amorphous gallium-zinc oxide (5:1 Ga:Zn), O atom (bonded to 3 Ga; 3.38 Å from the defect) at an O vacancy (charge +2; the missing O was bonded to 2 Ga and 1 Zn; nearest metals Ga at 2.0 Å, Zn at 2.4 Å, Ga at 2.9 Å, Ga at 3.0 Å and Ga at 3.1 Å) by r2SCAN meta-GGA (remark: such values missed their lab check; a learned potential made the glass; includes a lasting rearrangement of the glass) -> quadrupole coupling C_Q of ¹⁷O 5.42 MHz, field-gradient asymmetry η 0.49